First-principles data

The H interstitial (H$_{i}$) in ferroelectric orthorhombic HfO$_{2}$ (charge 0, spin 1/2, about C1 symmetry, nucleus: Hf with 7 O at 2.08 to 2.25 Å and 1 H at 2.54 Å, 2.54 Å from the atom with the most spin) was studied in HSE06 (remark: hardly checked against measurements for such a metal; this charge is never the stable one; the electron may be partly the host's own; the orbital term is left out, and may be large; the isotropic part lacks core polarization), where its isotropic hyperfine coupling constant of ¹⁷⁷Hf equals 11.6 MHz and its axial part (A∥ − A$_{iso}$)/2 of the ¹⁷⁷Hf hyperfine tensor equals 9.59 MHz.